PET-OMat-S (machine-learned potential) gives N1 Y2 (R-3m) an E_form of -1.13 eV atom⁻¹.
vdW-DF2 gives F6 Ge1 Hg1 (R-3) an E_form of -2.12 eV atom⁻¹.
AM05 predicts that Ca1 Mg1 Se3 Sr1 (C2/c) has an E_form of -1.70 eV atom⁻¹.
rev-vdW-DF2 gives Ge3 Si1 Ti1 W1 (C2) (remark: doubtful: it includes the strain energy of another functional's geometry) an E_form of -0.11 eV atom⁻¹.
HSE06 gives Bi1 In3 Te4 (I4/mmm) an E_form of -0.28 eV atom⁻¹.
r2SCAN predicts that Ag5 Cu3 (P4/mmm) has an E_form of 0.09 eV atom⁻¹.
PBEsol gives Au2 Mg1 O2 Se2 Sr2 (I4/mmm) an E_form of -1.59 eV atom⁻¹.
vdW-DF2 gives Rb2LiIrI4Br2 (C2/m) an E_form of -1.28 eV atom⁻¹.